Computed values

When the lithium tantalum vanadium oxide Li2TaVO6 in R3 is calculated with r2SCAN, static, by perturbation theory, the powder's static d is 16.63 pm/V and the static d for like polarisations in the best direction is 27.30 pm/V.
When CdKAs3O6 in P3 is calculated with r2SCAN, static, by perturbation theory, the powder's static d is 11.03 pm/V and the static d for like polarisations in the best direction is 16.04 pm/V.
We ran r2SCAN, static, by perturbation theory on VWO6H in P1 and found that its powder's static d is 31.28 pm/V and its static d for like polarisations in the best direction is 51.74 pm/V.
We ran r2SCAN, static, by perturbation theory on chalcopyrite AlLiTe2 and found that its powder's static d is 16.11 pm/V and its static d for like polarisations in the best direction is 22.01 pm/V.
When KTiO4B in P3 is calculated with r2SCAN, static, by perturbation theory, the powder's static d is 12.13 pm/V and the static d for like polarisations in the best direction is 21.74 pm/V.
We ran r2SCAN, static, by perturbation theory on CsSb3O4I2 in P1 and found that its powder's static d is 14.78 pm/V and its static d for like polarisations in the best direction is 23.42 pm/V.
We ran r2SCAN, static, by perturbation theory on SnCO3 in R3m and found that its powder's static d is 8.79 pm/V and its static d for like polarisations in the best direction is 13.14 pm/V.
When the lithium tantalum vanadium oxide Li3Ta2VO9 in P3c1 is calculated with r2SCAN, static, by perturbation theory, the powder's static d is 14.56 pm/V and the static d for like polarisations in the best direction is 22.99 pm/V.
We ran r2SCAN, static, by perturbation theory on NH4BF4 in F-43m and found that its powder's static d is 0.19 pm/V and its largest static d for like polarisations is 0.25 pm/V.
When PbGa2S4 in I-4 is calculated with r2SCAN, static, by perturbation theory, the powder's static d is 7.38 pm/V and the largest static d for like polarisations is 10.09 pm/V.
When BaAuBH4 in R3m is calculated with r2SCAN, static, by perturbation theory, the powder's static d is 14.71 pm/V and the static d for like polarisations in the best direction is 19.78 pm/V.